Computed values

r²SCAN run on MnFe in P4/mmm finished: ρλ along the worst axis = 20.2 ×10⁻¹⁶ Ω m², spin polarization of the current = 26 %